Computed values

| compound | space group | method | result |
|---|---|---|---|
| BaAlGeH | P3m1, #156 | r²SCAN+rVV10 | density 4.65 g/cm³; energy above competing phases -94 meV/atom; cohesive energy 3.75 eV/atom |
| LaOsIrP2 | P4/nmm | r²SCAN | density 11.39 g/cm³; energy above competing phases 5 meV/atom; cohesive energy 6.20 eV/atom; states at Fermi level 0.30 per eV per atom |
| ScOF (scandium oxyfluoride) | Pca2_1, #29 | r²SCAN+rVV10 | density 3.99 g/cm³; energy above competing phases 14 meV/atom; cohesive energy 6.77 eV/atom |
| CsNa4LaO4 | P-3m1, #164 | r²SCAN | density 3.94 g/cm³; cohesive energy 3.81 eV/atom |